Within r2SCAN+D3(BJ), vanadium incorporated on the Ta sublattice in Al5Zn2Ta in No. 12 (site fraction 1/4) is found to have a density of states within about 0.4 eV of the Fermi energy of 0.365 states/eV per atom.